First-principles data

## TiNiAg (space group I4mm), Au substituting for Ni, 1 in 9
r2SCAN+rVV10 results
D(E) averaged from about 0.4 eV below to about 0.4 eV above EF: 0.463 states/eV per atom

## Sn4CuAg3La2 (space group P-4m2, no. 115), neutral Sn-on-Ag antisite defect (Sn_{Ag}) (4-fold site), calculated in a cell of 30 atoms
HSE06 results
D(E) averaged from about 0.4 eV below to about 0.4 eV above EF: 0.268 states/eV per atom

## Pd6Ca8Sr (space group R-3, no. 148)
SCAN+rVV10 results
D(E) averaged from about 0.4 eV below to about 0.4 eV above EF: 0.428 states/eV per atom

## Ag5Pt (space group P4/mmm, no. 123), neutral vacancy on the Pt sublattice (V_{Pt}), calculated in a cell of 24 atoms
r²SCAN results
D(E) averaged from about 0.4 eV below to about 0.4 eV above EF: 0.323 states/eV per atom